Crystal & Space group & System & Theory & Remark & Electron affinity [eV] \\
\hline
H2 Hf1 Se1 & R-3m & 2D sheet, thickness 1 layer & HSE06+D3 & - & 4.48 \\
Ba1 Li2 Si1 Te4 & I-42m & (100) surface, film thickness 15.0 Å & SOGGA & - & 4.24 \\
Ga3Al2P4Sb & R3m & (11-20) surface, 3.9 Å film & DFT-r2SCAN & - & 3.62 \\
Ga1 In1 N3 Y1 & P21 & (001) surface, film thickness 10.6 Å & HSEsol & - & 2.02 \\
IrSbS & Pca21 & (010) surface, 18.1 Å film & DFT-PBEsol & - & 4.55 \\
Pt1 Se4 V1 & C2/m & 2D sheet, thickness 1 layer & r²SCAN+D3(BJ) & doubtful: the cells may differ in a second way, such as a distortion that only some of them made, so their differences needn't come from the stated change & 4.78 \\
Al1 P1 S1 Si1 & P3m1 & 2D sheet, layer count 3 & PBEsol+D3(BJ) & doubtful & 5.84 \\
Nb2 S10 Sn3 & C2/m & 2D sheet, layer count 2 & vdW-DF-cx & - & 5.76 \\
Be1 S2 Zn1 & Cm & (11-20) surface, film thickness 3.6 Å & HSEsol & - & 2.46 \\
Al3 Ga1 P2 Sb2 & Cm & (010) surface, film thickness 6.2 Å & TM & - & 4.95 \\
ErTlSe2 & R-3m & (11-20) surface, 4.1 Å film & DFT-r2SCAN & - & 4.59 \\
Sn2Ge3SeTe4 & R3m & (11-20) surface, 8.7 Å film & DFT-r2SCAN & - & 3.98 \\